MACE-MPA-0 (machine-learned potential) predicts that Cu in Fm-3m has a highest phonon frequency at q = 0 for the cell used in the calculation of 232.2 cm-1.